## zinc-blende GaAs [No. 216], complex formed by interstitial Li and a Be substitutional on Ga, trigonal C_3v center, charge q = 0
PBEsol at r2SCAN's lattice results
remark: may depend on the cell's size and k-points
minimum Be-As bond distance at the defect site: 2.239 Å
bond length r(Li–Be) in the defect centre: 2.421 Å